formula  space group  case  method  result
trigonal SnHfS3Te  P3m1  on the lattice of TiSnS3Te  r2SCAN+rVV10  density of states N(E) averaged over approximately E_F ± 0.2 eV 0.290 states/eV per atom
Zn2InN  P63/mmc  -  WC  density of states N(E) averaged over approximately E_F ± 0.2 eV 0.373 states/eV per atom
CaNi2AgZn2  P-3m1  on the lattice of CaAu2AgZn2  AM05  density of states N(E) averaged over approximately E_F ± 0.2 eV 0.579 states/eV per atom
orthorhombic HfPd5  Cmmm  on the lattice of Pd5Zn  LDA  density of states N(E) averaged over approximately E_F ± 0.2 eV 0.470 states/eV per atom
orthorhombic AuSb  Cmcm  -  r2SCAN  density of states N(E) averaged over approximately E_F ± 0.2 eV 0.357 states/eV per atom; Fermi velocity averaged over the Fermi surface 8.601 10⁵ m/s; unscreened plasma energy averaged over polarisation directions 5.918 eV; orientationally averaged ρλ figure of merit 14.80 10⁻¹⁶ Ω m²
tetragonal Y2Zn  P4/mmm  -  r2SCAN  density of states N(E) averaged over approximately E_F ± 0.2 eV 1.132 states/eV per atom; unscreened plasma energy averaged over polarisation directions 2.465 eV; intraband plasma frequency ω_p (E ∥ ab) 2.685 eV; Drude plasma frequency for light polarized along c 1.952 eV; orientationally averaged ρλ figure of merit 22.34 10⁻¹⁶ Ω m²; product of resistivity and electron mean free path in the ab plane 19.47 10⁻¹⁶ Ω m²
rhombohedral RhV2C  R-3m  -  r2SCAN  density of states N(E) averaged over approximately E_F ± 0.2 eV 0.759 states/eV per atom; Fermi velocity averaged over the Fermi surface 3.430 10⁵ m/s; unscreened plasma energy averaged over polarisation directions 5.187 eV; intraband plasma frequency ω_p (E ∥ ab) 6.046 eV; Drude plasma frequency for light polarized along c 2.759 eV; orientationally averaged ρλ figure of merit 7.580 10⁻¹⁶ Ω m²
Y2PdNiAl4  Amm2  on the lattice of Y2PdAuAl4  PBEsol  density of states N(E) averaged over approximately E_F ± 0.2 eV 0.538 states/eV per atom
tetragonal PdAu  I41/amd  on the lattice of AuCu  HSE06  density of states N(E) averaged over approximately E_F ± 0.2 eV 0.268 states/eV per atom; Fermi velocity averaged over the Fermi surface 6.811 10⁵ m/s
cubic BiIrTi6  Pm-3  +0.5% biaxial strain in the (001) plane  r2SCAN  density of states N(E) averaged over approximately E_F ± 0.2 eV 0.984 states/eV per atom; elastic strain energy 0.714 meV per atom; average in-plane stress (tensile positive) 1.306 GPa
SrAuSn2Si  I4mm  -  PBEsol  density of states N(E) averaged over approximately E_F ± 0.2 eV 0.248 states/eV per atom; arithmetic mean of the Voigt and Reuss shear moduli 24.41 GPa; Young's modulus E in the Hill approximation 65.48 GPa; C11 87.67 GPa; C12 63.97 GPa; C13 52.76 GPa
orthorhombic ruthenium monosilicide  Cmcm  -  HSE06  density of states N(E) averaged over approximately E_F ± 0.2 eV 0.403 states/eV per atom; Fermi velocity averaged over the Fermi surface 5.802 10⁵ m/s